DFT results

ScPtGa (Pnma), no grain boundaries, completely diffuse surface scattering, orientation average
functional: r2SCAN + a Boltzmann size-effect model
remark: not checked against measurements; its bulk resistivity comes from a calculation that missed its lab check
295 K resistivity of a 5 nm-thick film: 46.5 μΩ-cm
295 K resistivity of a 10 nm-thick film: 38.3 μΩ-cm
295 K resistivity of a 20 nm-thick film: 34.1 μΩ-cm
295 K resistivity of a 50 nm-thick film: 31.7 μΩ-cm

reaction Al(CH3CH(CH2)CH3)3* → Al(CH3CH(CH2)CH3)2* + CH3CH(CH2)CH3* on Al/Sc-terminated Al3Sc(111) precovered with 2.5 CH3CH(CH2)CH3 per nm², 2.03 nm² surface supercell
functional: harmonic transition-state theory on r2SCAN+rVV10//rev-vdW-DF2
remark: the same calculation in rev-vdW-DF2 missed its lab check on clean surfaces' barriers; may be too fast, as any rise to the separated fragments isn't counted
log10 of the forward rate constant in s⁻¹ at 200 °C: 8.1
log10 of the forward rate constant in s⁻¹ at 300 °C: 8.6
log10 of the forward rate constant in s⁻¹ at 400 °C: 9.0

H interstitial near the interface of SiO₂ on both c-plane faces of 4H-SiC (model no. 3), 1.2 Å into the amorphous SiO₂ from interface 1, the Si face, (0001), of 4H-SiC against SiO₂, bonded to 1 C at charge +1, bonded to 1 Si at charge -1
functional: DFT-r2SCAN
remark: one site in one model; the same calculation in HSE06 missed its lab check
(+1/0) charge transition level above the VBM of 4H-SiC: 1.30 eV
(0/-1) charge transition level above the VBM of 4H-SiC: 2.26 eV

aqueous cleavage of the Ge-Si bond of Ge(OH)2-Si on an edge of a ten-atom cage cut from silicon and capped with H, as on a (100) face, with Si elsewhere (a cluster model of SiGe) by F⁻, 3 additional explicit H₂O, etchant at 1 mol L⁻¹, associative reaction path
functional: ωB97M-V/C-PCM//B3LYP-D4
remark: this method missed its lab check; the change with temperature is unreliable; ωB97M-V's barriers for Ge and SiGe are far above those from measured etch rates
per-bond log10 TST rate (rate in s⁻¹) for 1 M etchant at T = 80 °C: -4.7

reaction Rh(C2H4)2(Cp)* → Rh(C2H4)2* + (Cp)* on Rh(111) precovered with 10.2 O per nm², 1.57 nm² surface supercell
functional: harmonic transition-state theory on r2SCAN+rVV10//rev-vdW-DF2
remark: the same calculation in rev-vdW-DF2 missed its lab check on clean surfaces' barriers; the barrier may be too high, as the path starts above the reactants' lowest state; DFT didn't follow the whole path; the slab's lower magnetic state isn't used; may be too fast, as any rise to the separated fragments isn't counted
log10(s_r) at 300 °C, with s_r the reactive sticking coefficient without blocking by the layer: -5.1

(101̄0) surface of AlN with one OH group bonded to each outermost aluminum and one hydrogen atom to each outermost nitrogen, band of the Al-O stretch of O bonded to Al and Hf (mixed with the Hf-O stretch of O bonded to Al and Hf; one mode per cell) at the reacting site after the step O-H* + Hf(NMe2)4 → O-Hf(NMe2)3* + HNMe2, 0.9 nm² supercell
functional: rev-vdW-DF2
remark: the product may have lower forms
harmonic frequency ω: 864 1/cm

SiO₂ (α-cristobalite) (101) with 4.9 surface Si–H per nm², one impact of a neutral 25 eV Ar atom, normal incidence, impact parameter 0.66 Å to H (0.8 Å above the top) and 1.16 Å to Si (0.5 Å below the top), slab at 0 K, at the instant of peak force on the projectile
functional: r2SCAN molecular dynamics
remark: one trajectory, not a mean
force acting on the projectile: 17.4 eV/Å
internuclear distance between the projectile and the closest O atom: 1.86 Å
height of the topmost host atom minus that of the projectile: 0.03 Å

H-terminated Si(100)-(2×1) with one H per dimer atom, reaction Si-H* + Ta(NtBu)(NEt2)3 → Si-Ta(NtBu)(NEt2)2* + HNEt2 (ligand exchange on a hydrogen-ended surface), 1.18 nm² surface cell
functional: HSE06-D3(BJ)//r2SCAN+rVV10
remark: not checked against measurements
largest energy rise from any state to any later state along the reaction coordinate, including product desorption: 0.79 eV

the reaction SiH2Cl2* → SiHCl2* + H* on Ru/Si-terminated CsCl-type RuSi(110) precovered with 3.1 PF3 per nm², 0.97 nm² cell
functional: r2SCAN+rVV10//rev-vdW-DF2
remark: the same calculation in rev-vdW-DF2 missed its lab check on clean surfaces' barriers
reverse activation energy relative to the separately adsorbed products: 0.44 eV
apparent activation barrier, referenced to the gas-phase reactant: -1.18 eV
TS energy shift, covered minus clean surface, gas-referenced: 0.33 eV

rhombohedral AlF₃, point defect Pt_{Al}
functional: DD-RSH-CAM
remark: this charge state isn't settled
Pt–F nearest-neighbour bond length for charge +3: 1.81 Å
Pt dopant offset from the lattice site at q = +3: 0.00 Å
Pt–F nearest-neighbour bond length for charge +2: 1.81 Å
Pt dopant offset from the lattice site at q = +2: 0.01 Å
Pt–F nearest-neighbour bond length for charge +1: 1.87 Å
Pt dopant offset from the lattice site at q = +1: 0.01 Å

CHCHCH* → CHCHC* + H* on θ-CuAl₂(101) (Al/Cu-terminated)
functional: harmonic transition-state theory on optB88-vdW//rev-vdW-DF2
remark: the same calculation in rev-vdW-DF2 missed its lab check on barriers; the surface itself rearranges
log10 of the forward rate constant in s⁻¹ at 200 °C: 0.7
log10 of the forward rate constant in s⁻¹ at 300 °C: 2.9
log10 of the forward rate constant in s⁻¹ at 400 °C: 4.4
lg(k_rev/s⁻¹) at 300 °C, site-normalised, unit coverages: 3.8

Al₂O₃(11̄02) (α phase) with a hydroxylated surface of 4.1 terminal and 4.1 bridging OH per square nanometre, etch step *Al + *OH + HCl(g) + H2O(g) → *Al-Cl + H2O(g) + H2O(g) (HCl turning OH into H2O, with H2O as the proton's relay), 1.22 nm² supercell
functional: r2SCAN+rVV10
remark: not checked against measurements
simultaneous adsorption energy of both reactant molecules (below zero when bound): -2.57 eV
rxn energy (sep. reactants → sep. products, best site found): -0.34 eV

amorphous Ni30Al45N25, melt-quenched
functional: DFT-PBEsol
remark: its elements have begun to separate, so it may depend on the cell's size; not fully relaxed; a learned potential made the glass
d_min(N–N): 2.62 Å
d_min(N–Ni): 1.83 Å
d_min(N–Al): 1.80 Å
d_min(Ni–Ni): 2.25 Å
d_min(Ni–Al): 2.24 Å
d_min(Al–Al): 2.49 Å

amorphous ternary oxide containing indium and zinc in a mole ratio of 2 to 1, O atom (bonded to 3 In and 1 Zn; 2.77 Å from the defect) at an O vacancy (charge +2; the missing O was bonded to 4 In; nearest metals In at 2.4 Å, In at 2.5 Å, In at 2.5 Å, In at 2.7 Å and Zn at 3.5 Å)
functional: DFT-r2SCAN
remark: such values missed their lab check; a learned potential made the glass
electric quadrupole coupling constant C_Q of the O-17 nucleus: -3.19 MHz
quadrupolar asymmetry parameter η_Q: 0.80

HfZrO4 (Pc), interstitial N, net spin 1 μB at charge 0 and 0 μB at charge -1
functional: HISS
configuration coordinate displacement ΔQ for the 0/-1 transition: 5.35 amu^½ Å
max. atomic displacement, 0/-1: 0.68 Å

surface-hydroxylated m-HfO₂(1̄11) (2.3 OH_t and 2.3 OH_br per nm²), surface Hf atom (bonded to 6 O, and to Cl of the adsorbate; 1.8 Å below the adsorbate-free surface's top heavy atom; one of 2 alike) beside intact adsorbed SiMeCl3, at a coverage of 0.76/nm²
functional: r2SCAN on r2SCAN+rVV10 geometries
remark: at best metastable, as a reacted form is lower
Q_Bader of Hf (ground state): 2.64 e
q_Bader(Hf) with the core hole (hole charge included): 2.77 e
full span of initial-state Hf 4f7/2 XPS shifts within the set of like atoms (highest − lowest): 0.23 eV

As dangling bond (backed by one As, one Ga and one In) with added S near the interface of Al₂O₃ on As-terminated In₀.₅Ga₀.₅As(001), distance from interface 1 0.9 Å, within In₀.₅Ga₀.₅As, upper (001) face ending in As and adjoining Al₂O₃
functional: DFT-r2SCAN
remark: one site in one model; one charge is only metastable; a lower structure may be missing; the passivant also bonds to other atoms; includes a wider rearrangement of the stack; the same calculation in HSE06 missed its lab check
E(+1/0) − E_V, with E_V of In₀.₅Ga₀.₅As: -0.19 eV
E(+1/-1) − E_V, with E_V of In₀.₅Ga₀.₅As: -0.36 eV
E(0/-1) − E_V, with E_V of In₀.₅Ga₀.₅As: -0.54 eV

Ga vacancy near the SiO₂ interface on both polar faces of GaN, GaN side of interface 1, the Ga-face (0001) of GaN facing SiO₂, 0.6 Å in, 3 N and 1 O neighbours
functional: DFT-HSE06
remark: one site in one model
net magnetic moment (spin only) in charge state +4: 1 Bohr magnetons
R_min(N-N) across the vacancy (charge +4): 1.09 Å
largest Hirshfeld-projected spin on any one atom, an N atom, charge state +4: 0.78 Bohr magnetons

reaction IrCp(CO)2* → Ir(cyclo[CCHCHCHCH])(CO)2* + H* on Ir(111)
functional: r2SCAN+rVV10//rev-vdW-DF2
remark: the same calculation in rev-vdW-DF2 missed its lab check; an adsorbate's ring lies on the surface, and has nearly left its metal
reaction barrier measured from the adsorbed reactant: 0.62 eV

Si₂N₂O (Cmc2₁), nearest-neighbor N_{O}–N_{O} pair, charge +1, spin 1/2, about Cs symmetry, nucleus: N with 1 N at 1.37 Å and 2 Si at 1.84 Å, part of the defect, 1.37 Å from the atom with the most spin
functional: r2SCAN on HSE06 geometries
remark: in a test radical the isotropic part was over 25% off the all-electron value
a_iso(¹⁴N): 25.7 MHz
¹⁴N anisotropic hyperfine constant b (A∥ = a + 2b): 21.1 MHz

Si₀.₅Ge₀.₅(100) with the buckled-dimer p(2×2) reconstruction, originally bare, with an adsorbed H density of 8.2 atoms nm⁻², removal of one surface atom as SiH4(g), surface unit cell of 1.23 nm²
functional: rev-vdW-DF2//r2SCAN+rVV10
remark: not checked against measurements; a rebuilt layer, which a real surface needn't reach; an upper bound; one random arrangement of the alloy
energy required for removal at the least strongly held site found, any ligands being taken from the surface: 3.30 eV

amorphous In-Ga oxide (In:Ga = 2:1), O atom (bonded to 1 In and 2 Ga; 3.86 Å from the defect) at an O vacancy holding two H (charge +2; as one H on metal and a hydroxyl; the missing O was bonded to 1 In and 2 Ga; nearest metals Ga at 1.8 Å, Ga at 2.0 Å, In at 2.6 Å, In at 3.3 Å and In at 3.3 Å)
functional: LAK on r2SCAN geometries
remark: such values missed their lab check; a learned potential made the glass; includes a lasting rearrangement of the glass
electric quadrupole coupling constant C_Q of the O-17 nucleus: 5.22 MHz

fluorinated wurtzite ZnO(0001), with 5.6 bridging F per nm², Cl atom (bonded to 3 Zn of the surface) of reacted SiMe3Cl (split into C3H9FSi (with F from the slab, with no bond to the surface) and Cl (on Zn)), coverage 0.92 per nm²
functional: r2SCAN ΔSCF on r2SCAN+rVV10 geometries
remark: not checked against measurements; the slab has an unscreened polarization field; other products may be lower
Cl 2p3/2 binding energy shift relative to Cl bonded to Si in gas-phase trimethylchlorosilane: -1.02 eV
initial-state part of the Cl 2p3/2 shift (relative to Cl bonded to Si in gaseous SiMe3Cl): 0.85 eV
final-state (screening) part of the Cl 2p3/2 shift (relative to Cl bonded to Si in gaseous SiMe3Cl): -1.87 eV

TiSi₂ (Cmcm), Niᵢ diffusion, axes a < c < b
functional: PBEsol on r2SCAN geometries
remark: not checked against measurements
migration barrier within the (010) plane: 3.28 eV
upper-bound activation energy for migration in three dimensions: 3.68 eV
transition-state solution energy of Ni, highest saddle, vs. elemental bulk Ni: 3.30 eV

trisilylamine adsorbed on bare bixbyite In2O3(111), molecularly adsorbed at 0.56 per nm²
functional: r2SCAN+rVV10
remark: not checked against measurements; at best metastable, as a reacted form is lower in r2SCAN+rVV10
E_ads (negative for stable adsorption): -1.42 eV

initially bare tetragonal SrTiO3(001), TiO2-ended, after replacing 2.5 O per nm² by 2 Br each, 1.21 nm² cell
functional: r2SCAN+rVV10
remark: a rebuilt layer, which a real surface needn't reach; from a provisional projection
mean Br-Ti ICOHP for added bromine bonded to 2 Ti: -2.42 eV
average covalent bond order ICOBI between Br and Ti for newly added Br bonded to 2 Ti: 0.47

Mg-alloyed rock-salt BaO containing 2 Mg in place of Ba per 16 formula units, one quasi-random cell, stress-free, space group Cm, pseudocubic axes a ≤ b ≤ c, single domain at 0 K and fixed strain
functional: DFT (LDA)
remark: the same calculation in r2SCAN+rVV10 missed its lab check; the cell is polar, so this may be a frozen ferroelectric's response
isotropic average of the static dielectric tensor: 30.7
static dielectric tensor component ε_aa: 31.3
static relative permittivity along the b axis: 31.3
static k value in the c direction: 29.6

amorphous ternary oxide containing indium and gallium in a mole ratio of 1 to 2, O atom (bonded to 1 In and 2 Ga; to 2 In and 2 Ga without the defect; 2.96 Å from the defect) at an O vacancy holding one H (charge -1; as H on metal; the missing O was bonded to 3 Ga; nearest metals Ga at 1.6 Å, Ga at 2.1 Å, Ga at 2.9 Å, In at 3.1 Å and In at 3.4 Å)
functional: DFT-r2SCAN
remark: not checked against measurements; a learned potential made the glass; metals trap two of the electrons, and in HSE06 such forms are almost never as stable as charge +1; includes a lasting rearrangement of the glass; without the cell's charged background, about 0.2 eV higher per unit of positive charge; with the core hole its sign may differ
initial-state O 1s core-level binding energy shift relative to the O average in the defect-free film: 0.29 eV
O 1s binding energy shift in the initial-state approximation, relative to the same atom without the defect: -0.61 eV

amorphous In-Ga-Zn oxide (In:Ga:Zn = 1:1:4), O atom (bonded to 1 Ga and 3 Zn at 1.83 to 2.46 Å), defect-free, quenched sample 6
functional: HSE06 on r2SCAN geometries
remark: such values missed their lab check; a learned potential made the glass
electric quadrupole coupling constant C_Q of the O-17 nucleus: 4.41 MHz

zinc-blende GaP (F-43m), Si on Ga's site next to a vacancy of Ga, in its lowest form at each charge
functional: DFT-HSE06
remark: the spin is unsure; not checked against measurements
CTL (0/-1) referenced to the valence band edge, cell volume changed hydrostatically by -1.5%: 0.567 eV
CTL (0/-1) referenced to the valence band edge, cell volume changed hydrostatically by +1.5%: 0.608 eV
defect level (0/-1) above E_v with +2% biaxial strain in the (001) plane, in the energetically preferred orientation: 0.521 eV
CTL (0/-1) from the valence band edge at -1% strain, [110] uniaxial loading, most favourable orientation: 0.510 eV
CTL (0/-1) from the valence band edge at +1% strain, [110] uniaxial loading, most favourable orientation: 0.577 eV

cubic diamond (C), point defect Te_{C}, charge state +1, 1 unpaired electron, free-carrier scattering neglected
functional: HSE06 (partly with r2SCAN force constants) + T-matrix and Boltzmann transport
remark: the same calculation in r2SCAN missed its lab check on dopants that give free carriers; leaves out scattering by the defect's spin or reorientation; from a small supercell, whose images affect the defect strongly
critical defect density n_c for a 10% loss of lattice thermal conductivity (LTC) at 300 K: 5.8e+17 cm^-3
critical defect density n_c for a 50% loss of lattice thermal conductivity (LTC) at 300 K: 9.1e+18 cm^-3

MgZn7Se8 (F-43m), Sr on Mg's site, an ordered alloy
functional: DD-RSH-CAM
remark: a charge may not be stable; a further charge may be stable
upper limit of the stable charge-state range: 2 e
lowest stable charge state: 0.00 e